Calculated properties

| Formula | Symmetry | Case | Method | Remark | Result |
|---|---|---|---|---|---|
| orthorhombic Zr2AuGa | Pmmm, no. 47 | - | HSE06 | without LO-TO splitting | highest optical phonon frequency at Γ 240 cm^-1 |
| In2AlGaSe4 | C2 | on the lattice of In2AlGaS4 | PBEsol | - | average nearest-neighbor distance 2.546 Å; mean distance between the selenium site and the 2 closest atoms 2.406 Å |